First-principles data

## Fe2 Ge1 O7 Ra2 in No. 4
r²SCAN+U results
largest atomic moment: 3.75 μB
magnetisation: 0.00 T
lead of parallel spins over the best other order: -128 meV per magnetic atom